Calculated properties

Calculations on the V_Ti defect in Ca2Ti3O8 [No. 12] (Wyckoff site 4h, x = 0, y = 0.27, z = 0.5) with HSE06 yield a (4+/3+) level relative to the valence band maximum of 0.72 eV.
With r²SCAN, we obtain for the Se_O defect in amorphous HfSiNO (atomic ratio Hf:Si:N:O = 18.2:18.2:18.2:45.5) (mean value for the sites sampled) (remark: the same calculation in HSE06 failed its lab check in oxides; a learned potential made the glass) a (2+/1+) level relative to the valence band maximum of 0.79 eV, a (1+/0) level relative to the valence band maximum of 0.40 eV, a (0/1-) level relative to the valence band maximum of 3.17 eV and a (2+/0) level relative to the valence band maximum of 0.59 eV.
Calculations on the V_Bi defect in Zr2Pt2GaBi [No. 122] with HSE06 yield a (1+/0) level relative to the valence band maximum of 0.53 eV, a (1+/0) level's depth below the conduction band minimum of 0.72 eV, a (0/1-) level relative to the valence band maximum of 0.69 eV, a (0/1-) level's depth below the conduction band minimum of 0.56 eV, a (1-/2-) level relative to the valence band maximum of 0.86 eV and a (1-/2-) level's depth below the conduction band minimum of 0.39 eV.
With HSE06, we obtain for the V_In defect in monoclinic double perovskite Sr2InNbO6 a (3+/1+) level relative to the valence band maximum of 1.20 eV, a (1+/0) level relative to the valence band maximum of 1.47 eV and a (1+/0) level's depth below the conduction band minimum of 3.81 eV.
With HSE06, we obtain for the Ag_i defect in amorphous LaSiO (atomic ratio La:Si:O = 18.2:18.2:63.6) (mean value for the sites sampled) (remark: this method failed its lab check; a learned potential made the glass) a (0/1-) level relative to the valence band maximum of 3.99 eV, a (0/1-) level's depth below the conduction band minimum of 1.84 eV, a (1+/1-) level relative to the valence band maximum of 4.22 eV and a (1+/1-) level's depth below the conduction band minimum of 1.61 eV.
With DD-RSH-CAM, we obtain for the Cu_Si defect in diamond cubic Si a (1-/2-) level relative to the valence band maximum of 1.03 eV and a (1-/2-) level's depth below the conduction band minimum of 0.06 eV. When Si (Fd-3m) is measured, the defect level below the conduction band is 0.16 eV (for Cu, double acceptor, substitutional).
Calculations on the B_i defect in calcite-type ScBO3 with HSE06 (remark: further charges may be stable) yield a (3+/1+) level relative to the valence band maximum of 3.75 eV, a (1+/1-) level relative to the valence band maximum of 5.31 eV and a (1+/1-) level's depth below the conduction band minimum of 0.98 eV.
With HSE06, we obtain for the V_Ca defect in SrCa2BiN [No. 123] a (0/1-) level relative to the valence band maximum of 0.00 eV, a (0/1-) level's depth below the conduction band minimum of 0.83 eV, a (1-/2-) level relative to the valence band maximum of 0.02 eV and a (1-/2-) level's depth below the conduction band minimum of 0.81 eV.
Calculations on interstitial H in Ba2AgSb [Fm-3m] with DD-RSH-CAM (remark: further charges may be stable) yield a (1+/1-) level relative to the valence band maximum of 0.25 eV and a (1+/1-) level's depth below the conduction band minimum of 0.08 eV.
Calculations on Sb on Ge's site in Ag2BeGeSe4 [I-4] with HSE06 yield a (1+/0) level relative to the valence band maximum of 1.04 eV, a (1+/0) level's depth below the conduction band minimum of 0.65 eV, a (0/1-) level relative to the valence band maximum of 1.36 eV and a (0/1-) level's depth below the conduction band minimum of 0.34 eV.
With r²SCAN, we obtain for N on O's site next to Sr on La's site in rhombohedral LaAlO3 [R-3c] a (3+/2+) level relative to the valence band maximum of -0.08 eV and a (1-/2-) level relative to the valence band maximum of 1.49 eV.
Calculations on the Co_Ti defect in amorphous TiO (atomic ratio Ti:O = 33.3:66.7) (mean value for the sites sampled) with HSE06 (remark: this method failed its lab check; a learned potential made the glass) yield a (1-/2-) level relative to the valence band maximum of 2.22 eV and a (1-/2-) level's depth below the conduction band minimum of 2.02 eV.
With HSE06, we obtain for the V_Se defect in wurtzite-stannite Cu2HgSiSe4 (crystallographic site 4b, atomic coordinates (0.23, 0.16, 0.36)) a (2+/0) level relative to the valence band maximum of 0.16 eV, a (2+/0) level's depth below the conduction band minimum of 0.89 eV, a (0/1-) level relative to the valence band maximum of 0.99 eV and a (0/1-) level's depth below the conduction band minimum of 0.06 eV.
With HSE06, we obtain for the P_Si defect in 4H-SiC (site 2a: 0 0 0) (remark: further charges may be stable) a (1+/0) level relative to the valence band maximum of 3.09 eV. Experimentally, SiC (4H, P63mc) has a defect level below the conduction band of 53 meV (for P, donor, hexagonal site, electrical measurements).
With HSE06, we obtain for the H_i defect in W2SeS3 [No. 6] a (1+/0) level relative to the valence band maximum of 1.16 eV, a (1+/0) level's depth below the conduction band minimum of 0.38 eV, a (0/1-) level relative to the valence band maximum of 1.30 eV and a (0/1-) level's depth below the conduction band minimum of 0.24 eV.
With HSE06, we obtain for the V_S defect in Cd5Se4S [No. 156] (1b site (1/3, 2/3, 0.02)) (remark: further charges may be stable) a (2+/0) level relative to the valence band maximum of 0.82 eV and a (2+/0) level's depth below the conduction band minimum of 0.75 eV.
With DD-RSH-CAM, we obtain for the V_N defect in MoN2 [No. 194] a (1+/0) level relative to the valence band maximum of 0.11 eV, a (1+/0) level's depth below the conduction band minimum of 1.35 eV, a (0/1-) level relative to the valence band maximum of 0.42 eV, a (0/1-) level's depth below the conduction band minimum of 1.05 eV, a (1-/2-) level relative to the valence band maximum of 1.18 eV and a (1-/2-) level's depth below the conduction band minimum of 0.29 eV.
Calculations on Co on Ba's site in rock-salt BaO [Fm-3m] with r²SCAN with HSE06 band edges (remark: further charges may be stable) yield a (1+/1-) level relative to the valence band maximum of 2.06 eV and a (1+/1-) level's depth below the conduction band minimum of 1.26 eV.
With r²SCAN with HSE06 band edges, we obtain for the Gd_Ba defect in BaV8O21 [No. 2] (remark: further charges may be stable; 4f levels left out) a (1+/0) level relative to the valence band maximum of 2.37 eV.
With HSE06, we obtain for the H_i defect in Cu2TiTe3 [No. 12] a (1+/0) level relative to the valence band maximum of 0.01 eV, a (1+/0) level's depth below the conduction band minimum of 0.39 eV, a (0/1-) level relative to the valence band maximum of 0.01 eV and a (0/1-) level's depth below the conduction band minimum of 0.38 eV.
Calculations on Pd vacancy in Nb2Pd3Se8 [Pbam] (site 2a at 0 0 0) with HSE06 (remark: further charges may be stable) yield a (2+/0) level relative to the valence band maximum of 0.47 eV, a (2+/0) level's depth below the conduction band minimum of 0.54 eV, a (0/1-) level relative to the valence band maximum of 0.70 eV and a (0/1-) level's depth below the conduction band minimum of 0.31 eV.
With r²SCAN with HSE06 band edges, we obtain for interstitial Mg in Mg2SiO4 [Fd-3m] (remark: further charges may be stable) a (2+/1+) level relative to the valence band maximum of 5.01 eV and a (2+/1+) level's depth below the conduction band minimum of 1.97 eV.
Calculations on the Sb_Ge defect in stannite-type Cu2ZnGeSe4 with HSE06 yield a (1+/0) level relative to the valence band maximum of 0.55 eV and a (1+/0) level's depth below the conduction band minimum of 0.38 eV.
Calculations on the Cl_S defect in sphalerite (ZnS) with r²SCAN with HSE06 band edges yield a (0/1-) level relative to the valence band maximum of 3.36 eV and a (0/1-) level's depth below the conduction band minimum of 0.01 eV.